Computed values

When Al<sub>5</sub>P<sub>2</sub>As<sub>2</sub>Sb in No. 160 is calculated with DFT (PBEsol), the VRH shear modulus G is 38.83 GPa, the Young's modulus E in the Hill approximation is 98.75 GPa, the C<sub>11</sub> is 130.9 GPa, the C<sub>12</sub> is 45.63 GPa and the C<sub>13</sub> is 38.40 GPa.
When Zn<sub>2</sub>SeO<sub>3</sub> in No. 224 is calculated with DFT (PBEsol) (remark: doubtful: the cell and its end members may not have kept one structure), the mixing enthalpy with respect to Fm-3m ZnO<sub>2</sub> and Fm-3m ZnSe<sub>2</sub> is 144.7 meV atom⁻¹.
When a neutral Se vacancy (site 5 of 5) in Nb<sub>2</sub>Se<sub>9</sub> in No. 15 (44 atoms per supercell) is calculated with r2SCAN+D3(BJ), the mean radial displacement of the defect's first coordination shell (positive outward) is -0.480 angstrom and the largest displacement magnitude among host-lattice atoms is 1.571 angstrom.
We ran r2SCAN+D3(BJ) on a Cd dopant on an In site (site 1 of 2) in In<sub>2</sub>Ga<sub>2</sub>SeTe<sub>3</sub> in No. 156 (sublattice concentration 1/8) and found that its substitutional energy is 0.75 eV.